DFT results

r2SCAN+D3(BJ)-ATM run on NaInH₄ (Cmcm, #63) finished: theoretical energy band gap = 4.62 eV
r2SCAN+D3(BJ) run on Cu₂HgSiSTe₃ (Cm, #8) (remark: doubtful: it includes the strain energy of another functional's geometry) finished: ΔHf = -0.22 eV atom⁻¹
DFT-r2SCAN run on Y₃Co₂Ga (P4/mmm, #123), biaxial ε∥ = -2.25%, (001) plane finished: net magnetic moment μ = 0.21 μB per atom
DFT-PBEsol run on ScCo2Sn (Fm-3m), at 20 GPa finished: theoretical energy band gap = 0.00 eV
DFT-PBEsol run on Sr₃CuAg₂As₃ (R32, #155), biaxial ε∥ = -2%, (101̄0) plane (remark: without LO-TO splitting) finished: highest-frequency Γ mode without LO–TO splitting = 235 cm-1
DFT (LDA) run on TiSn₂Se₆ (P3̄1m, #162) (remark: doubtful: it relaxed to a cell whose proportions differ from the given one's by over 8%) finished: average volume per atom = 23.3 Å3/atom
CHGNet 0.3.0 (machine-learned potential) run on Cu₂NiO₂ (P3̄m1, #164) (remark: doubtful: it relaxed to a cell whose proportions differ from the given one's by over 8%) finished: lowest optical phonon frequency at Γ (imaginary shown as negative) = -98.57 cm-1
DFT-r2SCAN run on InGa₃As₂Sb₂ (R3m, #160) finished: ΔHf = -0.31 eV atom⁻¹
SevenNet-l3i5 (machine-learned potential) run on RhPt₂Al₄ (R3̄m, #166) finished: ΔHf = -1.06 eV atom⁻¹
DFT-HSE06 run on PtAu (P3̄m1, #164) finished: ΔHf = 0.05 eV atom⁻¹
PET-OMAD-S (machine-learned potential) run on LuAlTa2O8 (P2/m) finished: compression modulus = 176 GPa
DFT-PBEsol run on BeHgCd₂S₄ (R3m, #160) finished: average electron effective mass = 0.12 m0
DFT-r2SCAN run on Ba₂LuPO₆ (Fm3̄m, #225) finished: ΔHf = -3.06 eV atom⁻¹
GW (G0W0@r2SCAN) run on GaAsSSe₃ (P1, #1), lattice fixed to that of InAsSSe₃ finished: theoretical energy band gap = 2.13 eV
BEEF-vdW run on YRuAl (P6̄m2, #187) (remark: without LO-TO splitting) finished: highest-frequency Γ mode without LO–TO splitting = 333 cm-1
DFT-PBEsol run on Ca₄Au₄BiSb₃ (P4̄3m, #215) finished: ΔHf = -0.81 eV atom⁻¹